Calculated properties

P63/mmc SrIn2P2(0001) on R-3m KLaTe2(0001) | r2SCAN+rVV10 | work of separation 0.20 J/m² | shortest distance across 3.42 Å | interface dipole 1.53 eV
LaH₂ (110)/Sc₂O₃ (110) stack | r2SCAN+rVV10 with HSE06 band edges (remark: this method failed a lab check: a barrier's change between two metals on one substrate) | electron barrier 1.04 eV | hole barrier 4.65 eV